Simulation summary

According to DFT (r2SCAN), Cs2Cu2Te4Zr (C2) has an E_f of -0.80 eV per atom.
At the DFT-PBEsol level, BrI6K (R-3m) shows an E_f of -0.65 eV per atom.
According to DFT (r2SCAN), HgPt4Sc5 (P4/mmm) has an E_f of -1.16 eV per atom.
At the DFT (r2SCAN) level, As2Ga3InPSb (P1) shows an E_f of -0.36 eV per atom.
According to PET-OMat-S (machine-learned potential), Ca4GeSe4Te (I4/m) has an E_f of -1.57 eV per atom.
According to DFT (r2SCAN), HfSi4TiW2 (Pmmm) has an E_f of -0.14 eV per atom.
According to DFT-PBEsol, PtSc3Zn2 (P-3m1) has an E_f of -0.69 eV per atom.
According to SevenNet-l3i5 (machine-learned potential), N5Ta4 (I4/m) has an E_f of -1.14 eV per atom.
At the MACE-MPA-0 (machine-learned potential) level, Bi2CuGe (I-42d) shows an E_f of 0.24 eV per atom.
According to DFT (r2SCAN), PdSi2 (C2/m) has an E_f of -0.12 eV per atom.
At the DFT (r2SCAN) level, Zr2Nb2CN (P3m1) shows an E_f of -0.91 eV per atom.
At the BEEF-vdW level, FeLaSe3 (Pnma) (FM state) (remark: doubtful: it includes the strain energy of another functional's geometry) shows an E_f of -1.06 eV per atom.
According to optB88-vdW, Al2Ba3O9Ti (P-3m1) (remark: doubtful: it includes the strain energy of another functional's geometry) has an E_f of -3.17 eV per atom.
According to DFT (r2SCAN), CoGaNb (P-62m) (remark: doubtful: it includes the strain energy of another functional's geometry) has an E_f of -0.28 eV per atom.
According to MACE-MPA-0 (machine-learned potential), O8S2ScTl (P-3m1) has an E_f of -2.03 eV per atom.
At the RPA@r2SCAN level, GaV (Cmcm) (remark: doubtful: it includes the strain energy of another functional's geometry) shows an E_f of -0.20 eV per atom.